compound; space group; method; result
B2 ZnTm; -; r²SCAN; "mean Bader basin volume (Tm) 17.5 Å³; mean Bader basin volume (Zn) 25.1 Å³"
Sn2InNi9; P4/mmm, tetragonal; r²SCAN; volume 12.6 Å³/atom
Bi5Sr3; Fdd2, orthorhombic; r²SCAN+rVV10; "states at the Fermi level per eV per atom of its element (Sr 4d) 0.26; states at the Fermi level per eV per atom of its element (Bi 6s) 0.052; states at the Fermi level per eV per atom of its element (Bi 6p) 0.55"
CuLa6Sb2; P-62m, hexagonal; r²SCAN; "Curie temperature 339 K; mean field temperature 491 K; Curie Weiss temperature 491 K; magnon bandwidth 335 meV"
K3Rh2O6; R-3; HSE; calculated least direct gap 0.87 eV
Li3YBi2S6; C2/m; r²SCAN; "electrons per atom (filled shells, Y 4d) 1.8; electrons per atom (filled shells, Bi 6s) 2.0; band centre from the valence band top (filled shells, Bi 6s) -9.78 eV; electrons per atom (filled shells, Bi 6p) 2.1; electrons per atom (filled shells, S 3p) 4.9; band centre from the valence band top (filled shells, S 3p) -2.22 eV"
AuPdTiZr; P4mm, tetragonal; r²SCAN; magnetic moment 0.00 μB/atom
Ca2Ge2Sb; P4/mbm, tetragonal; r²SCAN+rVV10; "field gradient Vzz (Ca) 1.97 ×10²¹ V/m²; field gradient's asymmetry (Ca) 0.79; quadrupole coupling size (Ca) 1.94 MHz; highest NQR line (Ca) 0.388 MHz; field gradient Vzz (Ge) -10.7 ×10²¹ V/m²; field gradient's asymmetry (Ge) 0.38"